First-principles data

According to PBEsol on HSE06 geometries, substitutional nitrogen on the oxygen site adjacent to substitutional nitrogen on the oxygen site in monoclinic O₂Zr (charge +1, spin 1/2, on the O site with 3 Zr at a mean 2.09 Å and the O site with 3 Zr at a mean 2.09 Å, about C1 symmetry, nucleus: Zr with 5 O at 2.10 to 2.19 Å and 2 N at 2.11 to 2.21 Å, 2.11 Å from the atom with the most spin) (remark: the isotropic part is numerically unsure by about 3 MHz; the isotropic part lacks core polarization) has an a_iso(⁹¹Zr) of 4.61 MHz.

At the hybrid DFT (HSE06) level, substitutional tungsten on the hafnium site adjacent to substitutional lanthanum on the zirconium site in ordered Hf₀.₅Zr₀.₅O₂ (space group Pc, monoclinic) (polar orthorhombic phase, Hf and Zr in alternate (001) planes, charge 0, spin 1/2, about C1 symmetry, nucleus: Zr with 7 O at 2.03 to 2.26 Å, 3.46 Å from the atom with the most spin) (remark: hardly checked against measurements for such a metal; the isotropic part is numerically unsure by about 3 MHz; the isotropic part lacks core polarization) shows an a_iso(⁹¹Zr) of -8.32 MHz.